We ran rev-vdW-DF2 on CH adsorbed on Si-terminated tetragonal WSi2(112) precovered with 12.1 O per nm² (1.24 nm² cell) (remark: the surface itself rearranges; the layer rearranges into a higher form than its reference, and a lower one may exist; may include a further rebuilding of the surface) and found that its shortest bond from adsorbate C to surface Si is 1.90 Å, its shortest bond from adsorbate C to surface W is 2.02 Å and its C-H bond length within the adsorbate is 1.11 Å.